Calculated properties

Compound; Symmetry; Functional; Remark; Result
Si-terminated Ti₃SiC₂(0001) covered by W(110); -; r²SCAN+rVV10; -; "work of separation 4.77 J/m²; work of adhesion (at most twice the metal's surface energy) 4.77 J/m²; contact angle 77.3 degrees; spacing 2.04 Å"
polar orthorhombic hafnia-structured ZrO₂(100) covered by Pd(111); -; r²SCAN+rVV10 with HSE06 band edges; -; electron barrier 1.98 eV
Ag(111)/TbN(100); -; r²SCAN+rVV10; this method failed a lab check: work of separation; work of separation 1.22 J/m²
WC(101̄0)/MnPd(001); -; r²SCAN+rVV10; -; "work of separation 4.67 J/m²; shortest distance across 2.08 Å; contact potential 1.11 eV"
InNbO₄(110)/NaBr(110) junction; -; r²SCAN+rVV10 with HSE06 band edges; -; "valence offset (film less substrate) -0.960 eV; conduction offset (film less substrate) -1.43 eV"
RbBr(100)/Bi₂MgO₆(100); -; r²SCAN+rVV10; -; "work of separation 0.440 J/m²; shortest distance across 2.69 Å; interface dipole -2.13 eV"
Fm-3m Yb(110) on P-4m2 HgCdTe2(100) [zincblende (110)]; -; r²SCAN+rVV10 with HSE06 band edges; this method failed a lab check: a barrier's change between two metals on one substrate; "electron barrier -0.547 eV; hole barrier 0.980 eV"
NaBiF₄; P4/mmm, no. 123; DFT-r2SCAN; -; "strain at the best match to Si(001) that keeps its symmetry 1.8 %; smallest cell that fits Si(001) within 2% 15 Å²; strain at the best simple match to Si(001) that keeps its symmetry 1.8 %; strain at the best simple match to Si(001) 1.8 %"
HfH₂(101)/Ag(100); -; r²SCAN+rVV10; -; "work of separation 2.02 J/m²; shortest distance across 2.12 Å; contact potential -0.465 eV"
Ag₂ZnSnS₄(110)/CuAlTe₂(001) junction; -; r²SCAN+rVV10 with HSE06 band edges; -; "valence offset (film less substrate) -0.276 eV; conduction offset (film less substrate) -1.06 eV"
ZrB₂(0001)/ilmenite-type CaSnO₃(0001); -; r²SCAN+rVV10; -; "shortest distance across 2.07 Å; interface dipole 4.18 eV"
InGaSb₂(100) [zincblende (110)]/GdScO₃(100); -; r²SCAN+rVV10; -; "work of separation 0.587 J/m²; shortest distance across 2.20 Å; interface dipole 0.717 eV"
Pt₂B(0001)/cubic CdSe(110); -; r²SCAN+rVV10; -; "shortest distance across 2.50 Å; interface dipole 0.633 eV"
C2/c Pd5B2(100) on C2/c SnNb2O6(100); -; r²SCAN+rVV10 with HSE06 band edges; this method failed a lab check: a barrier's change between two metals on one substrate; "electron barrier 0.725 eV; hole barrier 1.76 eV"
GaSe bilayer (space group No. 194); -; r²SCAN+rVV10; -; "normal stiffness 43.1 GPa/nm; shear stiffness 11.3 GPa/nm; gap between the layers' outermost nuclei 3.32 Å"
junction between InSb and AlSb, (001) orientation, at the in-plane lattice constant of InAs₀.₃₇₅Sb₀.₆₂₅; -; HSE06 + SOC; -; "electron barrier from the first layer into the second 0.607 eV; hole barrier from the first layer into the second 0.429 eV; calculated first layer's gap 0.113 eV; calculated second layer's gap 1.15 eV"
Te(101̄0)/YNbO₄(010) junction; -; r²SCAN+rVV10 with HSE06 band edges; -; "valence offset (film less substrate) 3.78 eV; conduction offset (film less substrate) -0.992 eV"
cubic GaN(110)/KMgF₃(110); -; r²SCAN+rVV10; -; "work of separation 1.38 J/m²; shortest distance across 1.91 Å; interface dipole 0.640 eV"
NbSe₃(001)/AlSb(110); -; r²SCAN+rVV10; this method failed a lab check: work of separation; work of separation 0.503 J/m²
Li₂AgSb(110)/InSb(110) junction; -; r²SCAN+rVV10 with HSE06 band edges; -; "valence offset (film less substrate) 0.822 eV; conduction offset (film less substrate) 1.40 eV"
Cs₂S₃(010)/SrBi₂Ta₂O₉(100); -; r²SCAN+rVV10; -; "work of separation 0.600 J/m²; shortest distance across 2.71 Å; interface dipole -1.74 eV"
NdS(100)/SiS₂(010); -; r²SCAN+rVV10; -; "shortest distance across 3.07 Å; interface dipole -0.910 eV"
NiAl(110)/BeO(101̄0); -; r²SCAN+rVV10; this method failed a lab check: work of separation; work of separation 0.586 J/m²
HoS(100)/CuAlTe₂(001) interface; -; r²SCAN+rVV10 with HSE06 band edges; "this method failed a lab check: a barrier's change between two metals on one substrate; 4f levels left out"; "electron barrier 1.61 eV; hole barrier 0.504 eV"